Computed values

SrCaTi2O6 (space group I-42m), at 2 GPa / PBEsol / lattice constant a: 5.378 Å / c: 7.778 Å / calculated density: 4.716 g/cm3 / average nearest-neighbor distance: 2.047 Å / minimum first-shell coordination distance d_min of O: 1.939 Å / first-shell O bond distance (max.): 1.944 Å
Ni3CuBi2 (space group P-6m2) / LDA / near-Fermi-level density of states (DOS, window half-width ≈ 0.2 eV): 0.625 states/eV per atom
rhombohedral ScGaZnO4 (space group R3m) / PBE / volume: 11.7 Å³/atom
CrPS4, sheet, +1% biaxial strain in its plane / PBEsol / largest local spin magnetic moment μ_spin: 2.619 μ_B / E_strain: 1.097 meV per atom / mean in-plane 2D stress (positive = tensile): 0.700 N/m